First-principles data

The (010) surface of Ba2P2Se6 [P21/c] was studied in DFT-r2SCAN, where its surface energy equals 0.31 J/m2.

Within DFT-r2SCAN, the (10-14) ZnSn(BO3)2 surface [#148] is found to have a surface energy of 0.97 J/m2.

Within DFT-r2SCAN, the (01-15) surface of Ba3CaO4 [R-3c] (remark: perhaps lowered by a distortion) is found to have a surface energy of 0.31 J/m2.

Within DFT-r2SCAN, the (210) TaRu2 surface [#62] is found to have a surface energy of 2.72 J/m2.

Within DFT-r2SCAN, the (10-14) dolomite-type SrSn(BO3)2 surface [#148] is found to have a surface energy of 0.86 J/m2.

The (001) surface of SrLaMgTaO6 [Pc] was studied in r²SCAN+rVV10, where its surface energy equals 1.62 J/m2.

Within r²SCAN+rVV10, the (010) AgMg2InSe4 surface [#8] is found to have a surface energy of 0.51 J/m2.

the (001) Ca3SnSe4 surface [#123] was studied in DFT-r2SCAN, where its surface energy equals 0.32 J/m2.

Within DFT-r2SCAN, the (0001) Zr5Sn3N surface [#193] is found to have a surface energy of 1.55 J/m2.

Within DFT-r2SCAN, the (211) surface of Hg2SnSiP4 [I-4] is found to have a surface energy of 0.63 J/m2.

Within DFT-r2SCAN, the (001) CFTSe surface [#121] is found to have a surface energy of 0.33 J/m2.

the (010) La2GeSi2 surface [#63] was studied in DFT-r2SCAN, where its surface energy equals 0.71 J/m2.

Within DFT-r2SCAN, a (110) slab of jeppeite (potassium hexatitanate) is found to have a surface energy of 0.80 J/m2.

A (101) slab of CrO(PO4) [#62] was studied in r²SCAN+rVV10, where its surface energy equals 0.70 J/m2.

the (211) ullmannite-type BiIrTe surface was studied in DFT-r2SCAN (remark: may be polar), where its surface energy equals 1.12 J/m2.

the (210) Ba3Sn2 surface [#127] was studied in r²SCAN+rVV10, where its surface energy equals 0.59 J/m2.

Within DFT-r2SCAN, the (103) PrZnGa3 surface [#119] is found to have a surface energy of 0.87 J/m2.

Within r²SCAN+rVV10, the (101) Sc3NiSn2 surface [#62] is found to have a surface energy of 1.25 J/m2.

the (010) double perovskite bismuth nickel manganese oxide surface [#14] was studied in r²SCAN+rVV10, where its surface energy equals 1.25 J/m2.

Within r²SCAN+rVV10, the (110) surface of Ca5Ga2As6 [Pbam] is found to have a surface energy of 0.86 J/m2.

Within r²SCAN+rVV10, the (20-21) surface of BaCa2Sb2 [P-3m1] is found to have a surface energy of 0.64 J/m2.

the (101) Tl2Hg3Te4 surface [#15] was studied in r²SCAN+rVV10, where its surface energy equals 0.35 J/m2.

the (0001) Cu2HfGa surface [#194] was studied in DFT-r2SCAN, where its surface energy equals 2.04 J/m2.

Within DFT-r2SCAN, the (103) ThMo2Si2C surface [#123] is found to have a surface energy of 2.01 J/m2.

Within DFT-r2SCAN, the (110) surface of Y3Zn4Si4 [Immm] is found to have a surface energy of 0.99 J/m2.

Within r²SCAN+rVV10, the (107) Ba2Zn surface [#139] is found to have a surface energy of 0.47 J/m2.

Within DFT (LDA), the (01-14) Y5N4 surface [#164] is found to have a surface energy of 1.23 J/m2.

the (113) TiW7 surface [#123] was studied in DFT-r2SCAN, where its surface energy equals 3.68 J/m2.

Within DFT-r2SCAN, the (10-10) NaPt3Ga2 surface [#191] is found to have a surface energy of 1.28 J/m2.

Within DFT-r2SCAN, the (001) surface of Sc2PtGe [Amm2] is found to have a surface energy of 1.15 J/m2.

Within r²SCAN+rVV10, the (130) MgHg2Te3 surface [#44] is found to have a surface energy of 0.32 J/m2.

the (100) LiNb2O5 surface [#63] was studied in DFT-r2SCAN, where its surface energy equals 0.88 J/m2.